We ran DFT-HSE06 on the Ge dangling bond backed by Si_2Ge, with added F, in the interface region of SiO₂ on a strain-relaxed Si₀.₇₅Ge₀.₂₅(001) substrate (within Si₀.₇₅Ge₀.₂₅, 1.4 Å from interface no. 1) (remark: one site in one model) and found that its net spin moment (charge state 0) is 0.00 μB, its length of the F atom's shortest bond, to Ge (charge state 0) is 1.758 Å and its intrinsic atomic orbital (IAO) charge of the F atom (charge state 0) is -0.53 e.
We ran DFT-HSE06 on an O vacancy with added H and OH near the interface of SiO2 on Si(001) (model 3) (0.4 Å into the amorphous SiO2 from interface 1) (remark: one site in one model; its depth differs with its charge) and found that its net spin moment (charge state 0) is 0.00 μB.
We ran HSE06+D3(BJ) on an O dangling bond (backed by two Hf) with F in place of the O near the interface of amorphous HfO2 on monolayer WS2 (1.5 Å into the a-HfO₂ from interface 2) (remark: one site in one model) and found that its net spin moment (charge state 0) is 0.00 μB, its length of the F atom's shortest bond, to Hf (charge state 0) is 2.162 Å and its intrinsic atomic orbital (IAO) charge of the F atom (charge state 0) is -0.53 e.
We ran DFT-HSE06 on interstitial H near the Si₃N₄/Si(111) interface (4.1 Å into the Si from interface 2, bonded to 2 Si at charge +1, bonded to 1 Si at charge -1) (remark: one site in one model) and found that its net spin moment (charge state 0) is 1 μB, its length of the H atom's shortest bond, to Si (charge state 0) is 1.624 Å, its intrinsic atomic orbital (IAO) charge of the H atom (charge state 0) is -0.10 e and its largest Hirshfeld spin of one atom, on Si (charge state 0) is 0.24 μB.
We ran HSE06-D3(BJ) on r2SCAN+rVV10 geometries on one Cl atom on free-standing monolayer h-BN with a tetravacancy centred on a missing N (the N and its three neighbours) whose 6 edge atoms are O (at the transition state for permeation) and found that its net spin moment is 1 μB and its calculated gap between the filled and empty levels at Γ (in a periodic sheet of 68 atoms) is 2.33 eV.
When a V_N carrying 2 extra H atoms near the Al₂SiO₅/GaN(0001) heterointerface (1.5 Å deep in GaN, interface 1, Ga-face (0001) GaN/Al₂SiO₅) is calculated with DFT-HSE06 (remark: one site in one model), the net spin moment (charge state +2) is 1 μB and the largest Hirshfeld spin of one atom, on Ga (charge state +2) is 0.40 μB.
We ran DFT-HSE06 on C on Si's site with added H near the interface of nitrided SiO2 on the polar faces of 4H-SiC (3.2 Å inside 4H-SiC at interface 1 with nitrided SiO₂ (Si face, (0001))) (remark: one site in one model; the passivant doesn't stay bonded at the defect) and found that its net spin moment (charge state 0) is 1 μB and its largest Hirshfeld spin of one atom, on C (charge state 0) is 0.48 μB.
We ran DFT-HSE06 on Sn on Si's site near the interface of pseudomorphic Si0.75Ge0.25 on Si(001) (2.0 Å into the Si from interface 1, at a site bonded to 4 Si) (remark: one site in one model) and found that its net spin moment (charge state 0) is 0.00 μB, its length of the Sn atom's shortest bond, to Si (charge state 0) is 2.531 Å and its intrinsic atomic orbital (IAO) charge of the Sn atom (charge state 0) is 0.14 e.
We ran DFT-HSE06 on an O vacancy with added F near the interface of monoclinic HfO₂(001) on amorphous SiO₂ (0.2 Å from interface 1 in m-HfO₂) (remark: one site in one model; the defect moves or rebonds away from this site) and found that its net spin moment (charge state 0) is 1 μB, its length of the F atom's shortest bond, to Hf (charge state 0) is 2.067 Å, its intrinsic atomic orbital (IAO) charge of the F atom (charge state 0) is -0.47 e and its largest Hirshfeld spin of one atom, on Si (charge state 0) is 0.62 μB.
We ran DFT-HSE06 on the Ge dangling bond backed by Si_2Ge, with added F, in the interface region of SiO₂ on a strain-relaxed Si₀.₅Ge₀.₅(001) substrate (within Si₀.₅Ge₀.₅, 0.5 Å from interface no. 2) (remark: one site in one model) and found that its net spin moment (charge state +2) is 0.00 μB, its length of the F atom's shortest bond, to Ge (charge state +2) is 1.760 Å and its intrinsic atomic orbital (IAO) charge of the F atom (charge state +2) is -0.54 e.
We ran DFT-HSE06 on oxygen vacancy (V_O) close to the interface between amorphous La₂O₃ and amorphous SiO₂ (at a depth of 4.9 Å in amorphous La₂O₃ from interface 1, 4-fold coordinated by La) (remark: one site in one model) and found that its net spin moment (charge state -2) is 0.00 μB, its shortest distance across the vacancy, La-La (charge state -2) is 4.63 Å and its largest Hirshfeld spin of one atom, on La (charge state -2) is 0.07 μB.
We ran DFT-HSE06 on interstitial O near the interface of amorphous Al2O3 on amorphous SiO2 (0.9 Å into the amorphous Al2O3 from interface 2, bonded to 4 Al at charge +2, bonded to 4 Al at charge -2) (remark: one site in one model; the defect moves or rebonds away from this site) and found that its net spin moment (charge state +1) is 1 μB, its length of the O atom's shortest bond, to Al (charge state +1) is 1.759 Å, its intrinsic atomic orbital (IAO) charge of the O atom (charge state +1) is -0.86 e and its largest Hirshfeld spin of one atom, on O (charge state +1) is 0.55 μB.